Computed values

m-HfO2, Sr_Hf–Li_i, charge 0, spin 1/2, about C1 symmetry, nucleus: Sr with 7 O at 2.27 to 2.52 Å, part of the defect, 4.43 Å from the atom with the most spin
functional: r2SCAN on HSE06 geometries
remark: this charge is never the stable one; the isotropic part lacks core polarization
⁸⁷Sr Fermi contact constant a: -12.4 MHz
⁸⁷Sr anisotropic hyperfine coupling b (A∥ = a + 2b): -3.12 MHz

HfZrO4 in #7, F_O–Sr_Hf, polar orthorhombic phase, Hf and Zr in alternate (001) planes, charge 0, spin 1/2, on the O site with 2 Hf and 1 Zr at a mean 2.11 Å, about C1 symmetry, nucleus: Sr with 1 F at 2.25 Å and 7 O at 2.31 to 3.13 Å, part of the defect, 4.67 Å from the atom with the most spin
functional: DD-PBE0 on HSE06 geometries
remark: this charge is never the stable one; the defect's images may have set the spin's place; the isotropic part lacks core polarization
⁸⁷Sr Fermi contact constant a: -4.11 MHz
⁸⁷Sr anisotropic hyperfine coupling b (A∥ = a + 2b): -2.57 MHz

baddeleyite (ZrO2), F_O–Sr_Zr, charge 0, spin 1/2, on the O site with 3 Zr at a mean 2.09 Å, about C1 symmetry, nucleus: Sr with 1 F at 2.30 Å and 6 O at 2.32 to 2.48 Å, part of the defect, 2.38 Å from the atom with the most spin
functional: PBEsol on HSE06 geometries
remark: this charge is never the stable one; the isotropic part lacks core polarization
⁸⁷Sr Fermi contact constant a: -14.2 MHz
⁸⁷Sr anisotropic hyperfine coupling b (A∥ = a + 2b): -5.65 MHz